Simulation summary

hydroxylated (111)-oriented MgO slab with 13.1 bridged OH groups per nm², Hf atom (bonded to 4 N, and to O of the surface) of intact adsorbed Hf(NMe2)4, adsorbed at a surface density of 1.09 × 10¹⁴ per cm² | PBEsol ΔSCF on r2SCAN+rVV10 geometries (remark: its lab check passed, but had no case like this; its calibration, in a metal, may not carry over; less sure for a transition metal in a compound) | Hf 4f7/2 BE (vs. E_vac of the adsorbate-free surface, one-point calibration to experiment): 18.46 eV
Si0.5Ge0.5(100), dimers OH-terminated on Si and H-terminated on Ge, alternating sides along the row, band of the bend of OH bonded to Si (mixed with the Si-O stretch of OH bonded to Si; motion of the slab's own bonds; one mode per cell) at the reacting site after the step O-H* + Hf(NMe2)4 → O-Hf(NMe2)3* + HNMe2, 1.2 nm² surface cell | r2SCAN+rVV10 (remark: one random arrangement of the alloy; the product may have lower forms) | band composition (share of the assigned motion): 40 %
single Nb atom on freestanding h-BN monolayer with a 21.8° tilt grain boundary of pentagon-heptagon (5-7) pairs containing N-N bonds | RPBE on r2SCAN+rVV10 geometries (remark: not checked against measurements; the highest hop lies on one face, not in the crossing) | activation energy for penetration of the sheet from its lowest-energy site: 4.02 eV
rutile SnO2 (P42/mnm), Au on Sn's site, charge 0, spin 1/2, about C2h symmetry, nucleus: Au with 6 O at 2.01 to 2.20 Å, part of the defect and with the most spin | r2SCAN on HSE06 geometries | atomic spin population (Voronoi partitioning): 0.412 electrons
indium zinc oxide (amorphous, 5 In per 1 Zn), In atom (bonded to 5 O; 3.31 Å from the defect) at an O vacancy holding one H (charge +1; as H on metal; the missing O was bonded to 2 In and 1 Zn; nearest metals Zn at 1.9 Å, In at 2.2 Å, In at 2.5 Å, Zn at 3.2 Å and In at 3.2 Å) | LAK on r2SCAN geometries (remark: such values missed their lab check, which had only other elements; a learned potential made the glass; the sign means little, as η is near 1) | ¹¹⁵In quadrupolar coupling constant C_Q: 169 MHz
a-In–Ga–Zn–O with cation ratio In:Ga:Zn = 1:3:6, O atom (of a hydroxyl; neighbours Ga at 1.87 Å (which has 5 O), Zn at 2.05 Å (4 O); H at 1.022 Å; 1.02 Å from the defect) at interstitial H (charge +1; as a hydroxyl; nearest metals Ga at 2.4 Å, Ga at 2.5 Å, Zn at 2.6 Å, Zn at 2.7 Å and Ga at 2.9 Å), broadening width 1 eV, energies corrected to reproduce the experimental peak in ZnO | LAK with a full core hole on r2SCAN geometries (remark: not checked against measurements; a learned potential made the glass) | O K-edge absorption cross section at the 1st of 3 peaks: 0.69 Mb | oxygen K-edge photoabsorption cross section at peak 2 of 3: 0.71 Mb | oxygen K-edge X-ray absorption cross section at peak 3 of 3: 1.47 Mb
magnesium aluminate spinel (Fd-3m), Ru_{i} defect | r2SCAN meta-GGA (remark: the spin is unsure; a lower state may be missing; the guest may have taken a host atom's site) | no. of unpaired electrons for defect charge +4: 2 | m_loc(Ru), q = +4, PAW-sphere projection: 1.61 μB
zinc-blende ZnS(110), with one H2S for each top Zn, a third of them split into SH and H, band of the S-H stretch of weakly hydrogen-bonded SH2 bonded to Zn (the higher in wavenumber of 2 such; one mode per cell) at the reacting site before the step S-H* + MoO2Cl2 → S-MoO2Cl* + HCl, 1.2 nm² cell | rev-vdW-DF2 (remark: not checked against measurements) | infrared band strength per cell for out-of-plane polarisation: 22 km/mol
monoclinic ZrO2 (P21/c), Pd on Zr's site, charge +2, spin 1, about C1 symmetry, nucleus: Zr with 7 O at 2.03 to 2.33 Å, 2.33 Å from the atom with the most spin | HSE06 hybrid DFT (remark: hardly checked against measurements for such a metal; a lower, rearranged state exists; the isotropic part is numerically unsure by about 3 MHz; the isotropic part lacks core polarization) | a_iso(⁹¹Zr): 8.71 MHz
monoclinic HfO2 (P21/c), In on Hf's site next to La on Hf's site, charge -1, spin 1/2, about C1 symmetry, nucleus: Hf with 7 O at 2.01 to 2.34 Å, 2.17 Å from the atom with the most spin | r2SCAN on HSE06 geometries (remark: this charge is never the stable one; the isotropic part lacks core polarization) | isotropic hyperfine coupling constant of ¹⁷⁷Hf: -22.3 MHz | ¹⁷⁷Hf anisotropic hyperfine parameter b (A∥ = a + 2b): -0.80 MHz
α-bismuth selenide, Be_{Bi} defect | DD-RSH-CAM | nearest-neighbour Be–Se distance, charge state +1: 2.23 angstrom | Be off-site displacement, q = +1: 0.91 angstrom | nearest-neighbour Be–Se distance, charge state -1: 2.19 angstrom | Be off-site displacement, q = -1: 1.03 angstrom
ordered Hf0.5Zr0.5O2 (Pc), nearest-neighbor Si_{Hf}–Ta_{Hf} pair, polar orthorhombic phase, Hf and Zr in alternate (001) planes, charge +1, C1 symmetry, local vibrational mode: the 3rd highest of 3 | HSE06 at r2SCAN's lattice (remark: its lab check passed, but had no case like this; may lie within the host's longitudinal optical band) | harmonic wavenumber ν̃: 845 cm⁻¹